LDA gives the (11-20) NaBC surface in #194 (5.6 Å film) (remark: doubtful: it includes the strain energy of another functional's geometry) a surface energy of 1.7 J/m². DD-RSH-CAM predicts that substitutional Sb on the Ti site (Sb_Ti) in β-TiAl2O5 (1 in 6) has a computed widest gap near the Fermi level of 4.288 eV, a computed gap between filled and empty levels of 2.200 eV, a net spin moment of the cell of 1 μB and a largest spin moment on one atom of 0.186 μB. WC gives Sn2Ti2Sc2N in #139 a formation energy of -1.1 eV per atom. LDA gives the (010) Zn2BaSb2 surface in #62 (4.5 Å film) (remark: doubtful: it includes the strain energy of another functional's geometry) a surface energy of 0.7 J/m².